First-principles data

crystal & space group & system & method & remark & result \\
\hline
HfCuF$_{6}$ (hafnium copper fluoride) & No. 148 & - & TASK & - & magnetic moment per atom 0.12 μB per atom \\
2H-TaSe2 & P63/mmc & +2.4% uniaxial strain along [1-100] & DFT (LDA) & - & electronic density of states near the Fermi level (within about 0.2 eV) 0.846 states/eV per atom \\
L12 PtNi$_{3}$ & - & nonmagnetic calculation & DFT (LDA) & doubtful: it includes the strain energy of another functional's geometry & total energy minus that of the run with ferromagnetic starting moments 13.35 meV per Ni atom \\
Ir$_{3}$CuAl$_{6}$ intermetallic & No. 156 & - & LAK & doubtful: it includes the strain energy of another functional's geometry & heat of formation -0.77 eV atom⁻¹ \\
ordered Ru$_{3}$Al$_{2}$Si$_{0.5}$Ge$_{0.5}$ & No. 12 & uniaxial strain ∥ [100]: -0.5% & DFT-PBEsol & - & electronic density of states near the Fermi level (within about 0.4 eV) 0.562 states/eV per atom; strain energy per atom 0.345 meV per atom; stress along the uniaxial loading direction (positive for tension) -1.635 GPa \\
Mo$_{4}$CrMn$_{3}$ intermetallic & No. 123 & - & BEEF-vdW & doubtful & magnetic moment per atom 0.49 μB per atom \\
Pd5AuBi4 & Immm & - & TM & - & electronic density of states near the Fermi level (within about 0.2 eV) 0.496 states/eV per atom \\
Hf3PtS7Se & P3m1 & - & DFT (LDA) & doubtful: the gap is so narrow that the bands may be inverted & effective mass of electrons 0.47 m_e \\
Sc$_{3}$Co$_{2}$Ga intermetallic & No. 123 & spins antiparallel between neighbouring (100) planes & DFT-PBEsol & - & volumetric mass density 5.665 g/cc; mean nearest-neighbour distance 2.696 Å \\
Li$_{12}$As$_{2}$BiP & No. 44 & uniaxial strain ∥ [010]: -1.2% & PBE0-1/3 & - & calculated direct band gap 2.978 eV \\
MgMnSe$_{2}$ (magnesium manganese selenide) & No. 115 & under biaxial strain of +2% in the (001) plane, other dimensions fixed & TASK & doubtful & effective mass of electrons 0.21 m_e \\
GaAs$_{5}$Se$_{6}$Te$_{3}$ & No. 156 & -1.5% isotropic strain within the (0001) plane & r2SCAN+D3(BJ) & - & V/N 23.9 Å³/atom \\
ordered Mg$_{0.5}$Zn$_{0.5}$MoO$_{4}$ & No. 3 & shear strain of +2.25% between the [010] and [001] directions & mBJ & - & calculated direct band gap 3.110 eV \\
CdPbCu4O6 & No. 25 & - & SevenNet-0 (machine-learned potential) & - & Hill-averaged shear modulus G$_{H}$ 23.10 GPa; Young's modulus (Voigt–Reuss–Hill average) 61.99 GPa; VRH Poisson's ratio 0.342; speed of sound (longitudinal, polycrystalline) 3.746 km s⁻¹; isotropic aggregate V$_{S}$ 1.836 km s⁻¹; Θ$_{D}$ (elastic) 257.6 K \\
BeGa$_{2}$Te$_{4}$ (beryllium gallium telluride) & No. 82 & under biaxial strain of +2% in the (001) plane, other dimensions fixed & DFT-r2SCAN & doubtful & effective mass of electrons 0.45 m_e \\
YSc$_{2}$GaN$_{4}$ (yttrium scandium gallium nitride) & No. 47 & - & DFT-PBEsol & - & B$_{0}$ 198 GPa \\
Mg$_{3}$Lu$_{4}$Al intermetallic & No. 123 & - & DFT-PBEsol & - & V/N 23.8 Å³/atom \\
barysilite-type Pb$_{3}$Si$_{2}$O$_{7}$ & - & - & SCAN0 & - & calculated E$_{gap}$ 4.44 eV \\
Rh$_{2}$Ni intermetallic & No. 164 & - & MGGAC & - & magnetic moment per atom 0.31 μB per atom \\
CoPtNi2Si5 & Imm2 & - & DFT-PBEsol & - & electronic density of states near the Fermi level (within about 0.2 eV) 0.392 states/eV per atom \\
Hf$_{2}$MnAu$_{9}$ intermetallic & No. 123 & same cell size and shape as Nb$_{2}$MnAu$_{9}$ & DFT-PBEsol & doubtful & electronic density of states near the Fermi level (within about 0.4 eV) 0.824 states/eV per atom \\
ordered Zr$_{0.5}$Ti$_{0.5}$MoSi & No. 31 & same cell size and shape as HfZrMo$_{2}$Si$_{2}$ & MS0 & - & electronic density of states near the Fermi level (within about 0.4 eV) 0.478 states/eV per atom \\
Fe6Ga2N & P4/mmm & - & PBEsol+SOC & - & electronic density of states near the Fermi level (within about 0.2 eV) 0.775 states/eV per atom; largest local spin magnetic moment μ$_{spin}$ 2.250 μB; largest orbital moment magnitude on any atom 0.057 μB \\
BaMgC$_{2}$N$_{4}$ & No. 166 & - & DFT-HSE06 & - & effective mass of electrons 0.70 m_e \\
BaMgIn$_{3}$ intermetallic & No. 119 & - & r2SCAN+D4 & - & electronic density of states near the Fermi level (within about 0.2 eV) 0.309 states/eV per atom \\
C8H24Cl2AuN4O8 & P-1 & - & HSE06+D3(BJ) & doubtful: it includes the strain energy of another functional's geometry & heat of formation -0.17 eV atom⁻¹ \\
Pd$_{2}$FeCo intermetallic & No. 44 & - & DFT-PBEsol & - & orbital contribution to the magnetic moment of the most magnetic element 0.046 μB \\
NbVBr$_{6}$ (niobium vanadium bromide) & No. 225 & P = 2 GPa & vdW-DF & - & magnetic moment per atom 0.25 μB per atom \\
Ta3MoC4 & I4/mmm & - & DFT-r2SCAN & - & volumetric mass density 13.04 g/cc; mean nearest-neighbour distance 2.211 Å; lattice parameter along the a axis 4.438 Å; lattice parameter c 8.881 Å; average distance from the Ta site to its 6 nearest neighbors 2.217 Å \\
VAu2 & Immm & on the lattice of TaAu2 & DFT-PBEsol & - & magnetic moment per atom 0.11 μB per atom \\
GeBi$_{4}$Se$_{7}$ & No. 164 & - & TASK & - & effective mass of electrons 0.20 m_e \\
Nb$_{5}$MoSn$_{2}$ intermetallic & No. 115 & -3% isotropic strain within the (001) plane & DFT-PBEsol & - & electronic density of states near the Fermi level (within about 0.2 eV) 0.856 states/eV per atom; strain energy per atom 39.50 meV per atom; average in-plane stress (tensile positive) -12.47 GPa \\